Calculated properties

According to DD-PBE0 on HSE06 geometries, the complex formed by a tungsten-on-hafnium substitution and a hydrogen interstitial in ordered Hf0.5Zr0.5O2 (Pc) (polar orthorhombic phase, Hf and Zr in alternate (001) planes, charge +1, spin 1, about C1 symmetry, nucleus: W with 7 O at 2.03 to 2.21 Å and 1 H at 2.41 Å, part of the defect and with the most spin) (remark: transition-metal guests' couplings missed their lab check; the orbital term is left out, and may be large; the isotropic part lacks core polarization) has an axial ¹⁸³W hyperfine coupling b (A∥ = a + 2b) of 9.69 MHz.